DFT results

Task: estimate the r²SCAN result for L12 FePt$_3$.
Answer: cohesive energy (E$_c$) 5.71 eV per atom

Task: estimate the r²SCAN result for hexagonal WC (space group P-6m2).
Answer: cohesive energy (E$_c$) 7.97 eV per atom
As measured, it has a cohesive energy of 8.31 eV per atom (hexagonal, atomization energy from thermochemical data at 298 K).

Task: estimate the r²SCAN result for Ba2ZnWO6 (space group Fm-3m).
Answer: cohesive energy (E$_c$) 5.74 eV per atom

Q: What does r²SCAN give for Ni$_2$B (space group I4/mcm)?
A: The cohesive energy (E$_c$) is 5.43 eV per atom.

Q: What does r2SCAN+rVV10 give for ZrAu$_2$ (space group I4/mmm)?
A: The cohesive energy (E$_c$) is 5.18 eV per atom.

Q: What does r²SCAN give for wurtzite CdS?
A: The cohesive energy (E$_c$) is 2.81 eV per atom.
In experiments on it, the cohesive energy is 538 kJ/mol (heats of formation).

Q: What does r2SCAN+rVV10 give for Cs$_2$Ba$_3$(P$_2$O$_7$)$_2$ (space group P2$_1$2$_1$2$_1$)?
A: The cohesive energy (E$_c$) is 5.60 eV per atom.

Task: estimate the r2SCAN+rVV10 result for L10 FePt (space group P4/mmm).
Answer: cohesive energy (E$_c$) 5.86 eV per atom

Q: What does r2SCAN+rVV10 give for Ti$_2$GeC MAX phase (space group P6$_3$/mmc)?
A: The cohesive energy (E$_c$) is 6.32 eV per atom.

Q: What does r²SCAN give for BaLa$_2$In$_2$Se$_7$ (space group Pbam)?
A: The cohesive energy (E$_c$) is 4.41 eV per atom.

Q: What does r2SCAN+rVV10 give for rock-salt BaTe?
A: The cohesive energy (E$_c$) is 4.48 eV per atom.
In the lab, it shows a cohesive energy of 707 kJ/mol (heats of formation).

Q: What does r2SCAN+rVV10 give for 9R-BaRuO$_3$ (space group R-3m)?
A: The cohesive energy (E$_c$) is 5.60 eV per atom.

Q: What does r²SCAN give for LuSi (space group Cmcm)?
A: The cohesive energy (E$_c$) is 5.33 eV per atom.

Task: estimate the r²SCAN result for CsIO$_3$ (space group R3m).
Answer: cohesive energy (E$_c$) 3.11 eV per atom

Q: What does r2SCAN+rVV10 give for Pb$_3$BiV$_3$O$_{12}$ (space group Cc)?
A: The cohesive energy (E$_c$) is 5.33 eV per atom.

Task: estimate the r2SCAN+rVV10 result for tellurobismuthite (Bi$_2$Te$_3$).
Answer: cohesive energy (E$_c$) 2.79 eV per atom
Measurements on it find a cohesive energy of 2.34 eV per atom (heats of formation).

Q: What does r2SCAN+rVV10 give for CsCl-type GdRh?
A: The cohesive energy (E$_c$) is 5.83 eV per atom.

Q: What does r2SCAN+rVV10 give for CsInTe$_2$ (space group C2/c)?
A: The cohesive energy (E$_c$) is 3.02 eV per atom.

Q: What does r2SCAN+rVV10 give for Na$_3$MoO$_4$Cl (space group P4/nmm)?
A: The cohesive energy (E$_c$) is 4.68 eV per atom.

Task: estimate the r2SCAN+rVV10 result for Cr2SiO4 (space group Fddd).
Answer: cohesive energy (E$_c$) 5.77 eV per atom

Q: What does r²SCAN give for NaBrO3 (space group P213)?
A: The cohesive energy (E$_c$) is 2.80 eV per atom.

Task: estimate the AFQMC result for MgAl$_2$O$_4$ spinel (space group Fd-3m) (single point on the r2SCAN geometry).
Answer: cohesive energy (E$_c$) 6.16 eV per atom
In the lab, MgAl2O4 (Fd-3m) shows a cohesive energy of 6.101 eV per atom.

Q: What does r²SCAN give for LaSbS$_2$Br$_2$ (space group P2$_1$/c)?
A: The cohesive energy (E$_c$) is 4.03 eV per atom.

Q: What does r2SCAN+rVV10 give for monoclinic Al$_2$Mo$_3$O$_{12}$?
A: The cohesive energy (E$_c$) is 5.98 eV per atom.